Gd<sub>2</sub>O<sub>3</sub> (gadolinium(III) oxide) (space group R-3c, No. 167); PBEsol+U; maximum spin magnetic moment on a single atom 6.849 μB